Simulation summary

Formula & Symmetry & Case & Functional & Result \\
\hline
Sr₄CaAu₂O₈ & I4/mmm & Mössbauer hyperfine parameters of 197Au & DFT-r2SCAN & quadrupole splitting (Au) 1.96 mm/s; field gradient Vzz (Au) 18.5 ×10²¹ V/m²; field gradient's asymmetry (Au) 0.00 \\
La₃Au₂N & C2/c & Mössbauer hyperfine parameters of 197Au & DFT-r2SCAN & quadrupole splitting (Au) 3.14 mm/s; field gradient Vzz (Au) 29.5 ×10²¹ V/m²; field gradient's asymmetry (Au) 0.14 \\
Y₂Ni₃IrGa₄ & P4̄m2 & Mössbauer hyperfine parameters of 193Ir & DFT-r2SCAN & quadrupole splitting (Ir) 0.99 mm/s; field gradient Vzz (Ir) 6.43 ×10²¹ V/m²; field gradient's asymmetry (Ir) 0.00 \\
Y₂RuIrIn & Imm2 & Mössbauer hyperfine parameters of 193Ir & DFT-r2SCAN & quadrupole splitting (Ir) -2.29 mm/s; field gradient Vzz (Ir) -14.4 ×10²¹ V/m²; field gradient's asymmetry (Ir) 0.44 \\
NbWIrPt & Pmmm & Mössbauer hyperfine parameters of 193Ir & DFT-r2SCAN & quadrupole splitting (Ir) -1.74 mm/s; field gradient Vzz (Ir) -11.3 ×10²¹ V/m²; field gradient's asymmetry (Ir) 0.01 \\
Cs₃LiIrO₄ & C2/c & Mössbauer hyperfine parameters of 193Ir & DFT-r2SCAN & quadrupole splitting (Ir) 7.97 mm/s; field gradient Vzz (Ir) 51.6 ×10²¹ V/m²; field gradient's asymmetry (Ir) 0.12 \\
SrMg2AuGa & I4mm & 197Au Mössbauer spectrum & DFT-r2SCAN & quadrupole splitting (Au) -1.68 mm/s; field gradient Vzz (Au) -15.8 ×10²¹ V/m²; field gradient's asymmetry (Au) 0.00 \\
AgAuP₄ & Cmmm & Mössbauer hyperfine parameters of 197Au & DFT-r2SCAN & quadrupole splitting (Au) 4.38 mm/s; field gradient Vzz (Au) 41.3 ×10²¹ V/m²; field gradient's asymmetry (Au) 0.00 \\
Ca₂AuSb & Amm2 & Mössbauer hyperfine parameters of 197Au & r²SCAN+rVV10 & quadrupole splitting (Au) 3.97 mm/s; field gradient Vzz (Au) 37.1 ×10²¹ V/m²; field gradient's asymmetry (Au) 0.22 \\
Y₃Ir₂ & P3̄m1 & Mössbauer hyperfine parameters of 193Ir & DFT-r2SCAN & quadrupole splitting (Ir) -1.29 mm/s; field gradient Vzz (Ir) -8.37 ×10²¹ V/m²; field gradient's asymmetry (Ir) 0.00 \\
AuZrTe2 & Amm2 & 197Au Mössbauer spectrum & r²SCAN+rVV10 & quadrupole splitting (Au) -0.76 mm/s; field gradient Vzz (Au) -7.14 ×10²¹ V/m²; field gradient's asymmetry (Au) 0.03 \\
La₂PtAuGe₄ & Amm2 & Mössbauer hyperfine parameters of 197Au & DFT-r2SCAN & quadrupole splitting (Au) -0.76 mm/s; field gradient Vzz (Au) -6.98 ×10²¹ V/m²; field gradient's asymmetry (Au) 0.38 \\
Sr4Mg3Ir2 & C2/m & 193Ir Mössbauer spectrum & DFT-r2SCAN & quadrupole splitting (Ir) 2.13 mm/s; field gradient Vzz (Ir) 12.2 ×10²¹ V/m²; field gradient's asymmetry (Ir) 0.92 \\
Y₃NiIr & C2/m & Mössbauer hyperfine parameters of 193Ir & DFT-r2SCAN & quadrupole splitting (Ir) 2.95 mm/s; field gradient Vzz (Ir) 18.4 ×10²¹ V/m²; field gradient's asymmetry (Ir) 0.48 \\
Mg6AuGa5 & Cmmm & 197Au Mössbauer spectrum & DFT-r2SCAN & quadrupole splitting (Au) 0.20 mm/s \\
La₂IrPd₃As₄ & P4̄m2 & Mössbauer hyperfine parameters of 193Ir & DFT-r2SCAN & quadrupole splitting (Ir) -2.11 mm/s; field gradient Vzz (Ir) -13.7 ×10²¹ V/m²; field gradient's asymmetry (Ir) 0.00 \\
RhIrAl₂ & P4/mmm & Mössbauer hyperfine parameters of 193Ir & DFT-r2SCAN & quadrupole splitting (Ir) -0.31 mm/s; field gradient Vzz (Ir) -2.01 ×10²¹ V/m²; field gradient's asymmetry (Ir) 0.00 \\
Ag₂BiAuCl₆ & P1 & Mössbauer hyperfine parameters of 197Au & r²SCAN+rVV10 & quadrupole splitting (Au) -3.57 mm/s; field gradient Vzz (Au) -33.0 ×10²¹ V/m²; field gradient's asymmetry (Au) 0.36 \\
Sc₃AuO & I4/mcm & Mössbauer hyperfine parameters of 197Au & DFT-r2SCAN & quadrupole splitting (Au) -0.15 mm/s; field gradient Vzz (Au) -1.38 ×10²¹ V/m²; field gradient's asymmetry (Au) 0.00 \\
Rh6IrCu & C2/m & 193Ir Mössbauer spectrum & DFT-r2SCAN & quadrupole splitting (Ir) 0.41 mm/s; field gradient Vzz (Ir) 2.30 ×10²¹ V/m²; field gradient's asymmetry (Ir) 0.97 \\
AuPb₃ & I4̄2m & Mössbauer hyperfine parameters of 197Au & DFT-r2SCAN & quadrupole splitting (Au) 0.87 mm/s; field gradient Vzz (Au) 7.24 ×10²¹ V/m²; field gradient's asymmetry (Au) 0.93 \\
Y₃Ir₂Cu₂Si₄ & Immm & Mössbauer hyperfine parameters of 193Ir & DFT-r2SCAN & quadrupole splitting (Ir) 0.91 mm/s; field gradient Vzz (Ir) 5.89 ×10²¹ V/m²; field gradient's asymmetry (Ir) 0.08 \\
Ca3IrAg2 & Cmmm & 193Ir Mössbauer spectrum & DFT-r2SCAN & quadrupole splitting (Ir) 0.29 mm/s \\
MoIrZn₂ & P4mm & Mössbauer hyperfine parameters of 193Ir & DFT-r2SCAN & quadrupole splitting (Ir) 0.14 mm/s; field gradient Vzz (Ir) 0.89 ×10²¹ V/m²; field gradient's asymmetry (Ir) 0.00 \\
AgIrS2 & P63/mmc & 193Ir Mössbauer spectrum & DFT-r2SCAN & quadrupole splitting (Ir) 2.11 mm/s; field gradient Vzz (Ir) 13.7 ×10²¹ V/m²; field gradient's asymmetry (Ir) 0.00 \\
Au4SiP8 & I41/a & 197Au Mössbauer spectrum & DFT-r2SCAN & quadrupole splitting (Au) 4.31 mm/s; field gradient Vzz (Au) 40.6 ×10²¹ V/m²; field gradient's asymmetry (Au) 0.07 \\
Cs₅AuP₂ & P6₃/mmc & Mössbauer hyperfine parameters of 197Au & r²SCAN+rVV10 & quadrupole splitting (Au) -6.74 mm/s; field gradient Vzz (Au) -63.5 ×10²¹ V/m²; field gradient's asymmetry (Au) 0.00 \\
LaAuPb & P6₃/mmc & Mössbauer hyperfine parameters of 197Au & DFT-r2SCAN & quadrupole splitting (Au) 2.77 mm/s; field gradient Vzz (Au) 26.1 ×10²¹ V/m²; field gradient's asymmetry (Au) 0.00 \\
PdAuBi & I4mm & Mössbauer hyperfine parameters of 197Au & DFT-r2SCAN & quadrupole splitting (Au) -1.00 mm/s; field gradient Vzz (Au) -9.40 ×10²¹ V/m²; field gradient's asymmetry (Au) 0.00 \\
Nb₂Ir₂InSb & I4̄2d & Mössbauer hyperfine parameters of 193Ir & DFT-r2SCAN & quadrupole splitting (Ir) 1.11 mm/s; field gradient Vzz (Ir) 6.49 ×10²¹ V/m²; field gradient's asymmetry (Ir) 0.84 \\
AuSn₄As₂ & P1̄ & Mössbauer hyperfine parameters of 197Au & r²SCAN+rVV10 & quadrupole splitting (Au) 0.66 mm/s; field gradient Vzz (Au) 5.62 ×10²¹ V/m²; field gradient's asymmetry (Au) 0.83 \\
LaIrSn₂ & Cmcm & Mössbauer hyperfine parameters of 193Ir & DFT-r2SCAN & quadrupole splitting (Ir) -0.32 mm/s; field gradient Vzz (Ir) -2.10 ×10²¹ V/m²; field gradient's asymmetry (Ir) 0.02 \\